Calculated properties

| formula | system | theory | remark | Gibbs energy of reaction at 25 °C [kJ/mol] | electronic energy of reaction [kJ/mol] |
|---|---|---|---|---|---|
| transformation of Zr(OH)3(NHZr(OH)3) into Zr(OH)3(OP(O)(OH)2) by aqueous H3PO4 with release of Zr(OH)3(NH2) | non-ionized species at 1 mol·L⁻¹ in pure water, solvent not modeled explicitly | ωB97M-V/SMD//B3LYP-D4 | checked against only a few measurements | -98.4 | -100.1 |